Relaxed structures from a DFT study of interstitial B near the interface of amorphous SiO2 on amorphous InGaZnO4

They can include metastable forms and reference structures, such as a clean host or a free molecule. Learned potentials proposed many of the starting structures, and made any amorphous part.

A periodic cell (BGa20In20O150Si35Zn20, charge +1), relaxed in r2SCAN:
246
Lattice="11 0 0 0 11 0 0 0 26.3236" pbc="T T T"
Si 9.354 10.065 0.122
Zn 0.484 6.049 0.151
O 7.66 9.996 0.188
O 9.832 0.54 0.418
O 6.781 1.903 0.383
O 1.513 7.721 0.413
O 4.639 3.639 0.527
Zn 8.875 2.13 0.583
O 1.768 2.681 0.688
Ga 6.338 0.184 0.768
In 5.399 5.857 0.816
O 9.636 6.07 0.84
O 2.235 10.621 0.825
O 6.691 7.472 1.093
O 9.991 9.02 1.223
B 1.176 3.838 1.348
O 1.853 4.973 1.276
In 8.659 7.498 1.907
Ga 0.876 8.605 1.987
Zn 3.532 3.814 2.108
O 8.883 3.147 2.217
In 1.823 0.956 2.288
O 6.074 10.753 2.516
Ga 10.607 3.48 2.717
O 4.556 5.427 2.674
O 2.721 8.395 2.835
Zn 4.646 9.335 2.761
O 10.927 7.338 3.113
O 5.927 2.803 3.188
O 0.737 10.125 3.173
O 0.313 1.867 3.348
O 3.019 2.49 3.391
O 3.523 10.882 3.378
Zn 7.805 2.37 3.539
Zn 3.686 6.929 3.732
O 8.172 8.484 3.69
Ga 5.735 4.516 3.845
O 7.176 5.626 3.928
Zn 7.39 10.208 3.924
In 5.061 1.121 4.067
Zn 0.681 5.879 4.224
Ga 2.27 9.767 4.171
O 8.533 0.736 4.327
O 5.162 8.147 4.279
O 10.408 4.406 4.423
In 10.624 0.537 4.751
O 2.477 5.934 4.805
In 9.958 8.18 4.8
Zn 6.87 7.356 4.942
Ga 2.566 2.175 5.191
O 6.14 10.795 5.327
O 1.763 0.523 5.401
In 8.5 4.869 5.381
O 4.846 4.589 5.459
O 7.312 3.119 5.556
O 2.698 8.954 5.725
O 10.656 9.762 5.838
O 4.27 1.879 5.903
O 8.679 6.901 5.889
Zn 5.013 9.232 6.012
O 0.261 6.928 6.053
O 1.896 3.53 6.283
Ga 3.199 4.961 6.262
In 7.946 1.218 6.425
O 10.123 1.806 6.377
Zn 10.919 3.569 6.396
Ga 1.891 7.556 6.608
Ga 5.667 3.507 6.764
O 6.263 7.896 6.956
O 9.511 4.716 7.279
In 2.017 10.481 7.275
O 3.026 6.371 7.413
Ga 10.015 6.585 7.483
O 8.218 10.458 7.481
O 6.149 1.816 7.617
O 4.246 10.116 7.599
Ga 4.529 0.936 7.678
O 6.648 4.891 7.666
Zn 10.077 9.784 7.717
O 4.032 3.904 7.895
Ga 7.546 8.803 7.922
O 2.767 1.265 8.179
O 1.572 8.605 8.191
O 9.245 8.074 8.295
Zn 10.37 1.628 8.428
Ga 2.422 3.031 8.449
Zn 5.717 6.582 8.407
O 8.499 2.194 8.483
O 0.354 10.977 8.506
Ga 7.977 4 8.64
O 0.577 3.236 8.742
O 0.4 6.136 8.738
Ga 6.817 1.454 9.444
In 2.307 6.937 9.421
O 4.364 7.61 9.484
O 6.862 9.073 9.623
O 5.039 0.698 9.688
Ga 10.801 4.674 9.65
In 4.776 9.589 9.784
O 6.633 3.288 9.94
Zn 4.852 4.092 9.868
O 8.967 4.921 9.914
Zn 0.939 9.659 10.039
O 3.141 3.027 10.243
O 6.292 6.09 10.427
O 3.497 5.542 10.588
O 2.854 10.116 10.755
O 7.666 0.682 10.876
O 10.31 10.339 10.87
In 3.148 1.124 10.994
In 8.364 9.623 10.955
O 1.398 7.997 11.083
Ga 7.942 5.842 11.225
O 0.551 4.98 11.312
Ga 4.791 6.719 11.334
O 9.767 2.518 11.404
Zn 2.371 4.254 11.54
O 8.961 7.31 11.667
Ga 10.576 0.904 11.849
In 7.74 2.634 11.851
O 1.276 1.612 11.964
O 4.779 8.503 12.028
O 5.7 2.512 12.351
In 0.149 6.917 12.353
Zn 10.568 3.845 12.592
O 7.617 4.636 12.582
In 2.708 8.936 12.747
O 7.595 9.478 12.883
O 3.6 1.11 13.069
O 4.582 5.722 13.075
O 9.922 0.066 13.426
O 2.201 6.871 13.385
Si 5.107 1.537 13.544
O 2.465 4.173 13.466
Ga 5.766 9.196 13.532
O 5.934 0.137 13.649
O 10.229 5.507 13.621
Zn 8.519 7.881 13.574
O 10.417 8.399 13.697
Zn 7.909 0.199 13.823
O 1.37 10.177 13.75
In 5.967 4.22 13.908
Si 3.128 5.629 13.898
In 1.9 2.039 14
O 8.217 2.113 14.024
O 10.857 2.701 14.122
Si 10.839 9.896 14.151
O 6.615 7.729 14.392
O 4.083 9.221 14.499
O 5.103 2.534 14.79
Si 9.476 2.569 14.974
Si 9.767 5.474 15.172
O 8.651 6.662 15.386
O 9.107 4.048 15.536
O 3.442 5.657 15.483
O 6.372 5.283 15.555
Si 6.995 6.726 15.623
O 10.373 10.037 15.716
O 2.081 2.026 15.981
O 0.054 5.737 16.093
Si 4.057 9.703 16.068
O 9.746 1.57 16.209
O 5.38 10.615 16.256
O 7.896 10.811 16.413
O 2.74 10.524 16.483
Si 9.506 0.033 16.647
Si 3.594 5.135 17.017
O 6.662 7.411 17.044
Si 2.459 1 17.137
O 4.378 3.748 17.078
O 4.234 8.471 17.082
Si 6.512 0.208 17.221
O 6.305 1.802 17.404
O 2.087 4.995 17.619
Si 0.582 5.58 17.601
Si 4.946 2.531 17.947
Si 5.268 7.514 17.871
O 3.78 1.411 18.001
O 4.459 6.126 17.971
O 1.265 0.901 18.224
O 0.574 7.077 18.23
O 9.887 10.804 18.189
O 10.574 4.635 18.454
O 6.497 10.529 18.691
Si 10.9 0.752 19.043
O 10.098 2.143 19.235
O 5.733 8.093 19.322
O 5.316 3.087 19.435
O 2.599 8.22 19.548
Si 10.305 3.659 19.712
Si 1.161 7.478 19.666
Si 5.895 9.623 19.879
O 4.381 10.019 20.326
O 3.053 4.02 20.39
O 0.212 0.112 20.488
O 1.378 6.131 20.522
O 0.164 8.477 20.456
O 9.022 4.161 20.597
O 0.572 3.655 20.705
Si 4.628 3.853 20.663
Si 3.327 8.907 20.828
O 5.191 5.362 20.88
Si 1.748 4.669 21.058
O 6.778 9.786 21.218
Si 0.594 9.79 21.319
O 4.011 7.711 21.708
O 2.176 9.673 21.67
O 4.829 3.01 22.035
Si 4.985 6.466 22.04
Si 8.715 3.991 22.172
O 6.466 7.015 22.332
O 7.413 3.089 22.424
O 1.931 4.832 22.657
O 10.834 9.825 22.729
Si 6.766 10.377 22.744
O 6.058 0.832 22.799
O 8.897 8.053 22.836
Si 6.029 2.427 22.939
O 10.012 3.366 22.902
O 8.481 5.423 22.956
O 8.335 10.618 23.129
Si 7.819 6.909 23.161
O 4.369 5.685 23.359
Si 9.44 9.48 23.421
O 6.082 9.374 23.791
Si 2.888 5.234 23.875
Si 10.509 3.481 24.432
O 5.753 2.848 24.486
O 0.741 2.447 24.64
O 2.318 6.552 24.668
O 2.901 3.91 24.841
O 7.519 6.927 24.77
O 10.835 5.015 24.909
O 9.706 9.384 25.011
O 2.889 9.291 25.052
O 3.037 1.166 25.213
O 9.169 3.197 25.336
Si 2.182 2.547 25.358
In 8.664 5.285 25.553
In 6.235 8.522 25.608
Si 2.767 7.775 25.66
Si 3.239 10.663 25.897
Si 5.966 3.172 26.047
O 6.828 4.564 26.244
O 4.298 7.399 26.166
O 4.835 10.444 26.3

A periodic cell (BGa20In20O150Si35Zn20, charge +1), relaxed in r2SCAN:
246
Lattice="11 0 0 0 11 0 0 0 26.3236" pbc="T T T"
O 4.891 10.158 0.077
O 6.519 4.338 0.212
O 7.651 9.684 0.173
O 4.56 2.621 0.296
Si 9.289 10.045 0.26
O 2.039 2.441 0.409
O 6.96 1.683 0.454
O 1.505 7.481 0.539
Zn 9.886 2.117 0.607
Zn 0.288 5.855 0.571
O 2.309 10.633 0.8
Ga 6.451 10.987 0.776
In 5.348 5.857 1.021
O 9.299 0.403 1.065
O 10.035 8.879 1.14
O 9.411 5.976 1.177
O 6.597 7.447 1.166
O 9.042 3.291 1.984
In 8.536 7.589 1.969
Ga 0.859 8.63 1.996
In 1.939 1.066 2.244
O 0.907 4.794 2.193
O 6.065 10.704 2.533
O 4.367 5.296 2.7
Zn 4.583 9.371 2.733
Zn 7.829 2.174 2.859
Ga 10.584 3.643 2.859
O 2.682 8.438 2.87
Zn 2.634 4.352 2.951
O 6.005 2.754 3.13
O 0.736 10.258 3.083
O 10.888 7.484 3.184
O 0.392 2.034 3.288
O 3.509 10.939 3.406
O 3.04 2.555 3.501
Ga 5.646 4.403 3.846
O 8.079 8.519 3.753
O 7.014 5.62 3.933
Zn 3.612 7.011 3.879
Zn 7.402 10.278 3.925
In 5.07 1.17 4.077
Zn 0.57 5.945 4.135
O 8.495 0.871 4.169
Ga 2.197 9.861 4.179
O 5.084 8.189 4.314
O 10.291 4.453 4.549
In 10.572 0.627 4.615
O 2.435 5.665 4.588
In 9.864 8.207 4.858
Zn 6.782 7.345 4.965
Ga 2.533 2.144 5.255
O 6.171 10.862 5.345
O 1.677 0.523 5.399
In 8.359 4.847 5.395
O 4.755 4.545 5.462
O 7.147 3.179 5.668
O 2.57 8.966 5.711
O 10.538 9.863 5.762
O 4.223 1.819 5.937
O 8.605 6.874 5.885
O 0.21 6.94 6.043
Zn 5.022 9.298 6.023
In 7.868 1.281 6.334
O 10.047 1.822 6.313
O 1.83 3.506 6.323
Ga 3.115 4.94 6.258
Zn 10.838 3.594 6.407
Ga 1.756 7.649 6.688
Ga 5.616 3.551 6.825
O 6.238 7.941 6.956
O 9.427 4.734 7.313
O 2.921 6.404 7.317
In 1.975 10.523 7.288
Ga 9.947 6.585 7.476
O 8.142 10.541 7.474
O 4.194 10.122 7.591
Ga 4.496 0.937 7.712
O 6.09 1.837 7.663
O 6.577 4.948 7.735
Zn 10.004 9.894 7.653
O 3.959 3.944 7.909
Ga 7.518 8.863 7.909
O 2.733 1.275 8.213
O 9.231 8.139 8.221
O 1.544 8.655 8.256
Zn 10.306 1.657 8.393
Zn 5.732 6.626 8.448
O 0.301 0.016 8.487
O 8.459 2.232 8.471
Ga 2.37 3.04 8.47
Ga 7.943 4.033 8.653
O 0.36 6.161 8.731
O 0.528 3.251 8.751
Ga 6.806 1.466 9.432
In 2.291 6.921 9.424
O 4.332 7.607 9.463
O 6.845 9.074 9.622
O 5.014 0.681 9.716
Ga 10.767 4.695 9.654
In 4.75 9.581 9.802
Zn 4.827 4.091 9.877
O 8.941 4.933 9.942
O 6.607 3.299 9.959
Zn 0.91 9.652 10.044
O 3.12 3.028 10.253
O 6.292 6.132 10.463
O 3.486 5.544 10.595
O 2.826 10.114 10.766
O 7.657 0.691 10.86
O 10.302 10.345 10.875
In 3.137 1.122 11.007
In 8.35 9.64 10.953
O 1.397 7.984 11.087
O 0.544 4.983 11.307
Ga 7.934 5.853 11.259
O 9.758 2.517 11.418
Ga 4.78 6.711 11.36
Zn 2.354 4.248 11.553
O 8.969 7.318 11.673
Ga 10.576 0.908 11.856
In 7.733 2.634 11.852
O 1.272 1.622 11.981
O 4.773 8.508 12.021
O 5.698 2.508 12.365
In 0.15 6.912 12.358
Zn 10.571 3.838 12.599
O 7.615 4.631 12.601
In 2.706 8.936 12.75
O 7.6 9.491 12.885
O 3.598 1.104 13.081
O 4.586 5.713 13.075
O 9.925 0.066 13.432
O 2.21 6.87 13.394
O 2.463 4.172 13.477
Ga 5.774 9.194 13.529
Si 5.105 1.531 13.553
O 10.24 5.5 13.625
Zn 8.534 7.896 13.572
O 5.936 0.135 13.661
O 10.432 8.402 13.698
O 1.38 10.186 13.75
Zn 7.912 0.204 13.851
In 5.971 4.21 13.925
Si 3.135 5.625 13.903
In 1.904 2.033 14.026
O 8.223 2.118 14.044
O 10.865 2.698 14.135
Si 10.85 9.899 14.15
O 6.632 7.711 14.365
O 4.098 9.213 14.5
O 5.097 2.526 14.8
Si 9.487 2.569 14.992
Si 9.79 5.476 15.181
O 8.675 6.665 15.388
O 3.481 5.649 15.479
O 9.132 4.052 15.555
O 6.396 5.281 15.56
Si 7.018 6.725 15.611
O 10.4 10.035 15.716
O 2.089 2.024 16.011
O 0.09 5.745 16.086
Si 4.079 9.691 16.072
O 9.762 1.565 16.224
O 5.413 10.581 16.27
O 7.923 10.796 16.411
O 2.778 10.532 16.485
Si 9.532 0.023 16.652
Si 3.644 5.122 17.01
O 6.678 7.433 17.017
O 4.428 3.736 17.072
O 4.231 8.448 17.078
Si 6.543 0.189 17.228
Si 2.493 0.998 17.161
O 6.336 1.784 17.401
O 2.141 4.984 17.608
Si 0.628 5.541 17.587
Si 5.29 7.507 17.856
O 3.813 1.423 18.024
Si 4.993 2.531 17.957
O 4.51 6.107 17.966
O 9.921 10.763 18.186
O 1.309 0.855 18.255
O 0.582 7.003 18.283
O 10.658 4.528 18.39
O 6.537 10.523 18.704
Si 10.935 0.69 19.058
O 10.137 2.079 19.255
O 5.757 8.081 19.302
O 5.401 3.114 19.427
O 2.605 8.16 19.562
Si 10.42 3.596 19.682
Si 1.176 7.406 19.715
Si 5.908 9.604 19.87
O 4.383 10.011 20.274
O 3.206 4.105 20.432
O 0.223 0.037 20.5
O 0.173 8.404 20.498
O 0.726 3.557 20.632
O 9.175 4.173 20.556
O 1.395 6.078 20.604
Si 4.784 3.917 20.671
Si 3.35 8.891 20.808
O 5.386 5.418 20.877
Si 1.834 4.612 21.086
O 6.772 9.703 21.224
Si 0.607 9.724 21.343
O 4.095 7.73 21.677
O 2.197 9.628 21.673
Si 5.095 6.516 22.032
O 5.02 3.09 22.05
Si 8.831 4.046 22.121
O 7.619 3.014 22.344
O 6.519 7.123 22.464
O 6.112 0.817 22.669
O 1.997 4.692 22.697
Si 6.781 10.341 22.728
O 8.488 5.476 22.802
O 10.853 9.756 22.752
Si 6.224 2.398 22.871
O 10.159 3.568 22.92
O 8.351 10.601 23.081
O 4.425 5.716 23.304
Si 7.848 6.852 23.319
O 8.918 8.056 23.309
Si 9.487 9.567 23.549
Si 3.014 5.135 23.85
O 6.076 9.442 23.854
O 6.051 2.745 24.457
Si 10.389 3.696 24.504
O 2.335 6.338 24.726
O 3.278 3.794 24.754
O 0.706 2.774 24.873
O 7.393 6.651 24.891
O 3.34 0.905 25.035
O 2.863 9.085 25.133
O 9.871 9.901 25.088
O 10.586 5.183 25.152
O 9.022 3.188 25.273
Si 3.297 2.434 25.62
In 6.133 8.369 25.573
Si 2.707 7.564 25.73
Si 3.33 10.474 25.893
In 8.449 5.094 25.959
Si 6.086 2.823 26.061
B 0.74 2.472 26.202
O 4.253 7.22 26.212

A periodic cell (BGa20In20O150Si35Zn20, charge +3), relaxed in r2SCAN:
246
Lattice="11 0 0 0 11 0 0 0 26.3236" pbc="T T T"
Si 9.269 9.919 0.03
O 1.436 0.138 0.147
O 10.021 0.445 0.104
O 6.61 4.512 0.066
O 7.625 10.078 0.054
O 6.939 1.771 0.242
O 4.443 10.652 0.177
O 4.645 2.845 0.256
O 1.407 7.592 0.488
Zn 0.384 5.771 0.565
Ga 6.154 0.178 0.695
Zn 8.838 2.071 0.658
O 2.232 2.713 0.92
In 5.302 5.971 0.877
O 9.449 6.06 0.915
O 6.644 7.524 1.068
O 9.817 9.065 1.281
In 8.538 7.452 2.081
Ga 0.645 8.566 2.062
O 8.919 3.13 2.203
In 1.921 1.143 2.302
O 0.791 4.82 2.261
O 4.303 5.277 2.507
O 6.183 10.883 2.46
Zn 2.587 4.172 2.701
Ga 10.509 3.637 2.929
O 2.271 8.264 2.99
O 0.725 10.326 2.984
O 5.949 2.83 3.11
O 3.465 10.831 3.098
O 0.299 2.018 3.245
O 10.57 7.417 3.16
Zn 4.997 9.476 3.163
Zn 7.775 2.438 3.588
O 3.048 2.512 3.633
Ga 5.581 4.521 3.727
Zn 3.463 6.909 3.654
O 7.977 8.533 3.789
In 4.922 1.227 3.936
O 7.058 5.625 3.881
Zn 0.526 5.946 4.123
Ga 2.199 9.812 4.089
Zn 7.392 10.337 4.059
O 4.99 7.906 4.206
O 8.537 0.816 4.385
O 2.392 5.548 4.487
O 10.199 4.458 4.589
In 10.665 0.62 4.676
In 9.769 8.256 4.931
Zn 6.724 7.329 4.972
O 5.671 10.514 4.97
O 1.812 0.511 5.332
Ga 2.618 2.161 5.429
O 4.82 4.595 5.407
In 8.278 4.918 5.535
O 7.275 3.072 5.555
O 2.69 8.991 5.674
O 10.779 9.803 5.738
O 4.397 1.901 5.936
O 8.559 6.929 5.965
O 0.211 6.954 5.998
Zn 4.789 9.102 6.078
Ga 3.156 4.999 6.152
O 10.251 1.825 6.379
O 1.885 3.567 6.382
Zn 10.887 3.66 6.413
In 8.129 1.364 6.549
Ga 1.777 7.671 6.61
Ga 5.611 3.456 6.731
O 6.177 7.891 6.934
O 8.213 10.334 7.017
O 2.965 6.439 7.234
O 9.489 4.754 7.33
In 1.998 10.517 7.269
Ga 10.005 6.603 7.511
O 6.695 4.865 7.559
Zn 10.065 9.851 7.625
Ga 4.548 0.919 7.725
O 6.212 1.736 7.652
O 4.184 10.119 7.656
Ga 7.521 8.823 7.83
O 4.069 3.963 7.894
O 2.752 1.362 7.985
O 9.247 8.146 8.244
O 1.532 8.645 8.184
Ga 2.435 3.102 8.446
Zn 5.721 6.554 8.393
Zn 10.459 1.693 8.528
O 8.574 2.225 8.506
O 0.331 10.991 8.484
Ga 7.976 4.018 8.666
O 0.409 6.159 8.722
O 0.595 3.287 8.799
In 2.308 6.96 9.39
O 4.351 7.613 9.429
Ga 6.734 1.481 9.51
O 6.878 9.24 9.512
O 4.962 0.731 9.709
Ga 10.791 4.719 9.679
In 4.758 9.589 9.818
O 6.626 3.325 9.917
Zn 4.836 4.1 9.877
O 8.958 4.965 9.923
Zn 0.911 9.683 10.071
O 3.139 3.024 10.228
O 6.298 6.136 10.385
O 3.485 5.55 10.555
O 2.83 10.145 10.753
O 7.653 0.715 10.871
O 10.296 10.413 10.856
In 8.362 9.653 10.951
In 3.133 1.147 11.063
O 1.393 8.007 11.056
Ga 7.935 5.88 11.232
O 0.547 5.018 11.328
Ga 4.783 6.722 11.317
O 9.77 2.556 11.414
Zn 2.355 4.259 11.526
O 8.953 7.354 11.649
Ga 10.579 0.947 11.889
In 7.753 2.645 11.893
O 1.275 1.671 11.994
O 4.792 8.529 11.977
O 5.694 2.505 12.313
In 0.159 6.943 12.368
Zn 10.571 3.881 12.624
O 7.598 4.663 12.569
In 2.713 8.953 12.745
O 7.598 9.51 12.869
O 4.585 5.744 13.039
O 3.598 1.129 13.11
O 9.917 0.085 13.437
O 2.21 6.896 13.363
Si 5.12 1.555 13.536
O 2.47 4.197 13.45
Ga 5.775 9.214 13.519
Zn 8.527 7.913 13.571
O 5.939 0.154 13.657
O 10.242 5.542 13.652
O 10.421 8.426 13.69
O 1.374 10.203 13.715
Zn 7.911 0.203 13.892
In 5.971 4.257 13.915
Si 3.135 5.653 13.877
In 1.906 2.087 14.045
O 8.22 2.131 14.038
O 10.854 2.72 14.138
Si 10.853 9.92 14.149
O 6.626 7.733 14.348
O 4.092 9.223 14.476
O 5.134 2.564 14.769
Si 9.474 2.594 14.998
Si 9.77 5.504 15.207
O 8.658 6.7 15.399
O 9.101 4.075 15.546
O 3.463 5.681 15.454
O 6.38 5.317 15.555
Si 7.001 6.762 15.611
O 10.426 10.065 15.719
O 2.068 2.067 16.024
Si 4.06 9.699 16.055
O 9.745 1.589 16.229
O 0.041 5.746 16.157
O 5.421 10.548 16.262
O 2.772 10.571 16.449
O 7.932 10.789 16.389
Si 9.538 0.041 16.649
O 4.421 3.746 16.995
Si 3.628 5.128 16.978
O 6.636 7.476 17.007
O 4.171 8.455 17.065
Si 6.548 0.181 17.207
Si 2.487 1.023 17.153
O 6.34 1.778 17.337
O 2.133 4.955 17.589
Si 0.629 5.532 17.636
Si 5.243 7.524 17.84
Si 5.002 2.547 17.877
O 4.483 6.112 17.947
O 3.824 1.441 17.993
O 9.914 10.797 18.189
O 1.312 0.879 18.261
O 0.637 6.996 18.334
O 10.676 4.549 18.51
O 6.544 10.544 18.702
Si 10.942 0.701 19.066
O 10.147 2.087 19.331
O 5.432 3.167 19.324
O 5.71 8.104 19.29
O 2.654 8.169 19.621
Si 10.453 3.592 19.781
Si 1.247 7.374 19.762
Si 5.901 9.621 19.855
O 4.398 10.053 20.314
O 0.24 0 20.488
O 3.183 3.914 20.453
Si 4.777 3.876 20.595
O 1.52 6.032 20.618
O 0.239 8.348 20.578
O 0.734 3.524 20.755
O 9.276 4.172 20.767
O 5.212 5.422 20.837
Si 3.385 8.92 20.858
Si 1.886 4.557 21.134
O 6.764 9.697 21.229
Si 0.647 9.715 21.351
O 2.228 9.656 21.727
O 4.145 7.782 21.754
O 5.16 3.033 21.923
Si 5.054 6.483 22.034
Si 8.975 3.84 22.305
O 6.582 6.924 22.334
O 7.769 2.791 22.387
O 2.054 4.691 22.747
Si 6.738 10.274 22.746
O 6.126 0.766 22.816
Si 6.282 2.358 22.829
O 9.03 7.835 22.845
O 10.855 9.778 22.761
O 10.261 3.272 23.135
O 8.539 5.217 23.145
Si 7.907 6.735 23.177
O 8.305 10.377 23.193
O 4.427 5.739 23.373
Si 9.479 9.298 23.392
O 5.925 9.371 23.821
Si 2.947 5.309 23.917
O 6.051 2.933 24.337
O 2.291 6.658 24.576
Si 10.503 3.285 24.731
O 7.528 6.843 24.777
O 3.123 1.342 25.038
O 9.737 9.2 25.005
O 3.036 4.146 25.077
O 0.385 1.959 25.217
O 2.676 9.353 25.159
O 10.992 4.7 25.308
O 8.995 3.15 25.396
In 6.248 8.411 25.527
In 8.547 5.2 25.665
Si 2.628 7.786 25.695
Si 3.02 10.85 25.711
Si 3.159 2.757 25.916
Si 6.096 3.022 25.92
B 0.32 0.849 25.981
O 4.196 7.456 26.18

A periodic cell (BGa20In20O150Si35Zn20, net moment 1 μB), relaxed in r2SCAN:
246
Lattice="11 0 0 0 11 0 0 0 26.3236" pbc="T T T"
Zn 0.477 6.062 0.148
Si 9.35 10.059 0.121
O 7.659 10.009 0.171
O 9.842 0.535 0.391
O 6.8 1.905 0.367
O 1.498 7.742 0.395
O 4.613 3.571 0.516
Zn 8.885 2.122 0.582
O 1.762 2.692 0.684
Ga 6.336 0.193 0.764
In 5.383 5.882 0.829
O 2.247 10.645 0.814
O 9.642 6.068 0.853
O 6.698 7.481 1.087
O 1.847 4.989 1.248
O 9.977 9.018 1.226
B 1.176 3.854 1.345
In 8.657 7.483 1.943
Ga 0.86 8.6 1.994
Zn 3.549 3.788 2.106
O 8.886 3.155 2.204
In 1.822 0.956 2.293
O 6.073 10.759 2.509
Ga 10.611 3.487 2.715
O 4.536 5.418 2.673
O 2.693 8.386 2.832
Zn 4.652 9.327 2.756
O 10.908 7.34 3.122
O 5.921 2.812 3.181
O 0.732 10.132 3.17
O 0.301 1.867 3.336
O 3.014 2.485 3.395
O 3.524 10.871 3.375
Zn 7.802 2.377 3.526
Zn 3.673 6.928 3.726
O 8.162 8.489 3.714
Ga 5.733 4.525 3.846
O 7.175 5.639 3.922
Zn 7.387 10.217 3.922
In 5.058 1.124 4.063
Zn 0.672 5.889 4.235
Ga 2.267 9.76 4.165
O 8.532 0.746 4.317
O 5.147 8.145 4.275
O 10.408 4.405 4.427
In 10.621 0.538 4.748
O 2.467 5.951 4.823
In 9.949 8.191 4.822
Zn 6.86 7.362 4.946
Ga 2.564 2.182 5.197
O 6.14 10.803 5.331
O 1.76 0.533 5.397
In 8.496 4.874 5.382
O 4.842 4.593 5.461
O 7.304 3.123 5.559
O 2.696 8.96 5.728
O 4.269 1.882 5.906
O 8.675 6.902 5.915
O 10.678 9.768 5.854
Zn 5.006 9.236 6.005
O 0.257 6.929 6.068
O 1.895 3.533 6.297
Ga 3.198 4.965 6.268
In 7.935 1.212 6.414
O 10.118 1.806 6.377
Zn 10.912 3.57 6.381
Ga 1.894 7.556 6.607
Ga 5.669 3.507 6.761
O 6.25 7.895 6.952
O 9.507 4.71 7.293
In 2.004 10.485 7.268
O 3.029 6.374 7.423
Ga 10.008 6.586 7.495
O 8.212 10.458 7.487
O 6.147 1.814 7.623
O 4.243 10.118 7.602
Ga 4.526 0.937 7.673
O 6.644 4.889 7.675
Zn 10.07 9.788 7.724
O 4.034 3.904 7.901
Ga 7.541 8.796 7.911
O 2.766 1.262 8.19
O 1.579 8.606 8.2
O 9.24 8.078 8.318
Zn 10.371 1.631 8.42
Ga 2.42 3.032 8.449
Zn 5.707 6.577 8.397
O 8.497 2.188 8.49
O 0.351 10.979 8.517
Ga 7.985 3.998 8.633
O 0.578 3.229 8.759
O 0.392 6.139 8.755
Ga 6.823 1.448 9.443
In 2.307 6.931 9.423
O 4.365 7.604 9.494
O 6.852 9.068 9.615
O 5.042 0.698 9.698
Ga 10.801 4.668 9.655
In 4.77 9.589 9.763
O 6.637 3.283 9.946
Zn 4.855 4.093 9.856
O 8.967 4.902 9.931
Zn 0.947 9.65 10.028
O 3.146 3.027 10.249
O 6.295 6.087 10.435
O 3.498 5.54 10.6
O 2.857 10.111 10.764
O 7.673 0.679 10.887
In 8.37 9.611 10.921
O 10.32 10.319 10.883
In 3.158 1.12 10.987
O 1.401 7.993 11.093
Ga 7.944 5.838 11.226
O 0.554 4.973 11.32
Ga 4.793 6.72 11.33
O 9.775 2.509 11.415
Zn 2.374 4.249 11.542
O 8.972 7.3 11.671
Ga 10.585 0.892 11.839
In 7.746 2.65 11.832
O 1.283 1.601 11.971
O 4.779 8.494 12.04
O 5.712 2.512 12.366
In 0.147 6.91 12.35
Zn 10.579 3.835 12.597
O 7.622 4.639 12.594
In 2.708 8.93 12.738
O 7.592 9.47 12.853
O 3.609 1.108 13.072
O 4.584 5.72 13.088
O 9.936 0.065 13.43
O 2.198 6.865 13.397
O 2.469 4.167 13.474
Ga 5.771 9.195 13.525
Si 5.114 1.534 13.551
O 10.232 5.498 13.625
Zn 8.521 7.887 13.563
O 5.941 0.133 13.657
Zn 7.92 0.207 13.738
O 10.417 8.393 13.706
O 1.378 10.165 13.768
In 5.967 4.217 13.906
Si 3.129 5.625 13.902
In 1.906 2.03 13.998
O 8.224 2.109 14.02
O 10.867 2.699 14.137
Si 10.844 9.889 14.156
O 6.636 7.743 14.407
O 4.09 9.219 14.505
O 5.107 2.528 14.801
Si 9.479 2.56 14.974
Si 9.769 5.463 15.173
O 8.66 6.652 15.4
O 9.109 4.038 15.543
O 3.439 5.657 15.491
O 6.37 5.287 15.554
Si 7.006 6.724 15.627
O 10.375 10.03 15.721
O 2.088 2.014 15.983
O 0.062 5.724 16.091
Si 4.066 9.7 16.069
O 9.744 1.562 16.214
O 5.38 10.62 16.265
O 7.899 10.796 16.443
O 2.747 10.513 16.496
Si 9.507 0.024 16.65
Si 3.598 5.136 17.02
Si 2.469 0.993 17.139
O 4.38 3.747 17.082
O 6.674 7.401 17.055
O 4.247 8.467 17.084
Si 6.516 0.208 17.228
O 6.314 1.804 17.41
O 2.093 4.996 17.629
Si 0.586 5.576 17.599
Si 4.952 2.531 17.947
Si 5.277 7.509 17.874
O 3.789 1.409 18.004
O 4.464 6.124 17.977
O 1.281 0.895 18.234
O 0.572 7.077 18.223
O 9.903 10.795 18.192
O 10.579 4.632 18.453
O 6.488 10.535 18.701
Si 10.911 0.745 19.044
O 10.111 2.137 19.228
O 5.737 8.091 19.326
O 5.319 3.088 19.436
O 2.596 8.223 19.541
Si 10.311 3.653 19.708
Si 1.159 7.479 19.658
Si 5.895 9.621 19.884
O 4.38 10.014 20.332
O 3.056 4.023 20.388
O 0.215 0.11 20.492
O 1.376 6.13 20.509
O 0.161 8.476 20.45
O 9.022 4.146 20.582
O 0.577 3.654 20.704
Si 4.63 3.851 20.665
Si 3.325 8.901 20.827
O 5.197 5.358 20.882
Si 1.75 4.672 21.056
O 6.784 9.787 21.216
Si 0.592 9.784 21.321
O 4.005 7.701 21.699
O 2.174 9.665 21.669
O 4.826 3.003 22.033
Si 4.988 6.464 22.04
Si 8.71 3.99 22.159
O 6.463 7.024 22.326
O 7.41 3.083 22.405
O 1.933 4.846 22.651
O 10.834 9.817 22.729
Si 6.772 10.375 22.744
O 6.06 0.829 22.793
O 8.894 8.054 22.825
Si 6.03 2.425 22.937
O 10.005 3.371 22.897
O 8.473 5.428 22.912
O 8.342 10.618 23.124
Si 7.819 6.906 23.154
O 4.37 5.686 23.356
Si 9.439 9.473 23.424
O 6.09 9.367 23.783
Si 2.883 5.253 23.875
Si 10.501 3.505 24.429
O 5.76 2.849 24.479
O 0.738 2.478 24.634
O 2.315 6.583 24.643
O 2.894 3.935 24.84
O 7.523 6.917 24.76
O 10.817 5.042 24.892
O 2.881 9.316 25.035
O 9.703 9.37 25.01
O 3.026 1.186 25.188
O 9.165 3.211 25.335
Si 2.178 2.568 25.361
In 8.644 5.286 25.592
Si 2.756 7.802 25.65
In 6.234 8.528 25.611
Si 3.24 10.688 25.881
Si 5.956 3.163 26.049
O 6.793 4.568 26.248
O 4.285 7.423 26.157
O 4.84 10.476 26.263
